Task: estimate the r2SCAN result for Be on Ga's site next to Si on Ga's site in β-Ga2O3 in C2/m (charge 0, on the Ga site with 4 O at 1.84 to 1.87 Å).
Answer: partial charge q from Bader analysis of one O atom 3.0 Å away from the defect center, the lower in signed value of 2 types there -1.47 e, partial charge q from Bader analysis of one O atom 3.0 Å away from the defect center, the higher in signed value of 2 types there -1.40 e, QTAIM charge of a single Ga atom 3.5 Å away from the defect centre 1.99 e, mean QTAIM charge q(Ga) of 2 atoms 4.1 Å from the centre of the defect 1.98 e, mean QTAIM charge q(Ga) of 2 atoms 4.2 Å from the centre of the defect 2.00 e and QTAIM charge of a single Ga atom 4.4 Å away from the defect centre 1.91 e

Q: What does DD-PBE0 on HSE06 geometries give for substitutional Zr on the Si site complexed with substitutional C on the Si site in alpha-quartz SiO2 in P3221 (charge -1, spin 1/2, about C1 symmetry, nucleus: Si with 4 O at 1.60 to 1.62 Å, 2.54 Å from the atom with the most spin) (remark: a lower, rearranged state exists; the isotropic part lacks core polarization)?
A: The isotropic HFCC of ²⁹Si is -21.4 MHz and the anisotropic ²⁹Si hyperfine constant b (A∥ = a + 2b) is -2.02 MHz.